Formula, Space group, Case, expt., Functional, Result
2H-SiC, -, shear strain of +0.75% between the [1-100] and [0001] directions, unstrained SiC (phase not stated): electron mass = 0.6 m_e (mean value), SCAN, average electron effective mass 0.35 m₀
rhombohedral LaYAl2O6, R32, (0001) plane strained biaxially by -1%, -, PBE, V/N 11 Å3/atom
tetragonal Ti4O5, I4/m, pressure: 3 GPa, -, rSCAN, density of states N(E) averaged over approximately EF ± 0.2 eV 0.425 states/eV per atom
NbReS4, P-6m2, -, -, PBE+D3(BJ), density 6.357 g/cm³; ⟨dNN⟩ 2.425 Å; a-axis length 3.255 Å; cell parameter along the c axis 11.59 Å; ⟨d⟩ from the Nb site to its 6 NNs 2.455 Å